First-principles data

Within HSE06+rVV10 on r²SCAN+rVV10 geometries, Ti single atom on freestanding graphene with a one-hexagon pore whose 6 edge atoms are singly passivated by H (remark: the same calculation in r2SCAN+rVV10 missed its lab check) is found to have an energy at the penetration transition state, referenced to the free atom of -0.35 eV and an energy at the top of the pass-through path measured from the adatom state on the pristine monolayer of 0.99 eV.
Within rev-vdW-DF2, cyclo-[CH2CH2CH2CH2CHCH] on Si-terminated Mo3Si(110) (remark: this method missed its lab check on binding energies) is found to have a G_ads (harmonic), 10 Pa, 200 °C of 0.59 eV, a G_ads (harmonic), 10 Pa, 300 °C of 0.83 eV and a G_ads (harmonic), 10 Pa, 400 °C of 1.07 eV.
Within optB88-vdW//PBE0-D3(BJ), the gas-phase reaction Al(MeCp)(CH3)2 → Al(MeCp)(CH3) + CH3 (remark: not checked against measurements) is found to have a molar enthalpy of reaction at 298 K of 303.7 kJ/mol.
Within r²SCAN+rVV10, Hf(MeCp)2Me(OMe) adsorbed on Mo(110), with half a layer of O in threefold hollows (2×1) (coverage 0.55 per nm², intact) (remark: at best metastable, as a reacted form is lower in r2SCAN+rVV10) is found to have a shortest bond length between an C atom of the adsorbate and an Mo atom of the surface of 2.33 Å, a largest Hf-C bond length change upon adsorption of 0.202 Å, a largest Hf-O bond length change upon adsorption of -0.022 Å and a largest C-O bond length change upon adsorption of 0.011 Å.